DFT results

With r2SCAN+rVV10, we obtain for Rb2EuCl4 (I4/mmm) a conduction-band effective mass of 0.46 m_e. With DFT (r2SCAN), we obtain for ScMg15 (P-6m2) a 3d orbital population per Sc atom (occupied states) of 2.3 and a Sc 3d-band center vs. EF (occupied states) of -0.92 eV. With DFT (r2SCAN), we obtain for Ti2V3Mn (R-3m) a distance between the nearest vanadium and manganese atoms of 2.39 Å and a distance between the nearest titanium and vanadium atoms of 2.77 Å. Calculations on Ta5Nb2Co6 (R-3m) with DFT (r2SCAN) yield a Ta 5d contribution to N(EF) in states per eV per Ta atom of 0.68, a Nb 4d contribution to N(EF) in states per eV per Nb atom of 1.06 and a Co 3d contribution to N(EF) in states per eV per Co atom of 0.79. Calculations on PbMnTeO6 (P312) with r2SCAN+U yield a magnetic moment per atom of 0.00 μB per atom. With DFT (r2SCAN), we obtain for Ti6Pt7Al16 (Fm-3m) a wavelength of the dip in reflectivity of 720 nm and a reflectance R(λ_dip) of 48 %. With DFT (r2SCAN), we obtain for Sr4Cu3In (Pmm2) an elastic stiffness constant C44 of 17.8 GPa, an elastic stiffness constant C55 of 18.8 GPa and an elastic stiffness constant C66 of 17.6 GPa. Calculations on Zr2Fe3Ni4 (C2/m) with DFT (r2SCAN) yield a Ni NQCC (absolute value) of 8.16 MHz and a maximum nickel nuclear quadrupole resonance (NQR) frequency of 4.71 MHz. With r2SCAN+U, we obtain for KU(PO4)2 (R-3) a conduction-band effective mass of 10.00 m_e. Calculations on CuInZrSeS2 (Cmcm) with DFT (r2SCAN) yield a distance between the nearest copper and sulfur atoms of 2.27 Å, a distance between the nearest copper and selenium atoms of 2.45 Å, a distance between the nearest zirconium and sulfur atoms of 2.60 Å and a distance between the nearest indium and sulfur atoms of 3.21 Å. With DFT (r2SCAN), we obtain for Ba3Ho2Cu2PtO10 (C2/m) a bulk modulus divided by modulus of rigidity of 2.10, a longitudinal wave velocity of 4.97 km/s, a vt of 2.68 km/s, an average speed of sound of 2.99 km/s, a Debye characteristic temperature of 367 K and a minimum phonon thermal conductivity of 0.98 W/mK. With r2SCAN+rVV10, we obtain for KLaCdBr6 (P-31c) an effective mass of electrons in the (001) plane of 0.96 m_e and an electron effective mass along c of 5.6 m_e. With r2SCAN+U, we obtain for MgMn(SeO4)2 (I-4m2) an effective mass of electrons in the (001) plane of 0.53 m_e and an electron effective mass along c of 0.35 m_e. With DFT (r2SCAN), we obtain for Au8Al2Si (Immm) a ρλ product along the least favorable axis of 17.3 ×10⁻¹⁶ Ω m². With r2SCAN+U, we obtain for Mn2O3F (Cmcm) an energy separation between the spin-up and spin-down valence band maxima of 0.31 eV and an energy of the other spin channel's band edge above the conduction band minimum of 1.88 eV. Calculations on NbWMo2 (P4/mmm) with DFT (r2SCAN) yield an E_form of -0.10 eV/atom. Calculations on Mg3Pd13 (Amm2) with DFT (r2SCAN) yield a Pd 4d contribution to N(EF) in states per eV per Pd atom of 0.95. With r2SCAN + spin-orbit coupling, we obtain for C10H8O4 (P-1) a r²SCAN energy gap with spin-orbit interaction of 2.02 eV. Calculations on LiLaSe2 (R-3m) with r2SCAN+rVV10 yield an effective mass of electrons in the (001) plane of 0.54 m_e and an electron effective mass along c of 0.48 m_e. With r2SCAN+U, we obtain for LaMnGaO5 (Pbam) a distance between the nearest manganese and oxygen atoms of 1.91 Å, a distance between the nearest gallium and oxygen atoms of 1.92 Å and a distance between the nearest lanthanum and oxygen atoms of 2.42 Å. With r2SCAN shifted to the HSE06 gap, we obtain for SrLu2O4 (Pnma) a photon energy at which the direct absorption coefficient reaches 1 μm⁻¹ of 5.94 eV, a theoretical offset of the absorption onset above the band gap of 0.64 eV, a photon energy at which the direct absorption coefficient reaches 10 μm⁻¹ of 6.34 eV, a coefficient of direct absorption for 589 nm light of 0.00 per μm and an ideal PCE at 0.5 μm absorber thickness (direct transitions only) of 0.0 %. With DFT (r2SCAN), we obtain for Sc2MgCu2Au2Al (P-4m2) an average atomic basin volume of scandium from Bader analysis of 10.6 Å3, an average atomic basin volume of magnesium from Bader analysis of 5.8 Å3, an average atomic basin volume of copper from Bader analysis of 19.0 Å3, an average atomic basin volume of gold from Bader analysis of 28.9 Å3 and an average atomic basin volume of aluminum from Bader analysis of 10.4 Å3. With DFT (r2SCAN), we obtain for Ti2MnRh (Fm-3m) a 3d orbital population per Ti atom (occupied states) of 2.8, a Ti 3d-band center vs. EF (occupied states) of -2.47 eV, a 3d orbital population per Mn atom (occupied states) of 6.1, a Mn 3d-band center vs. EF (occupied states) of -1.53 eV, a 4d orbital population per Rh atom (occupied states) of 8.2 and a Rh 4d-band center vs. EF (occupied states) of -3.99 eV. Calculations on C7H14ClN10O6Sm (P-1) with r2SCAN+rVV10 yield a B0 of 27 GPa.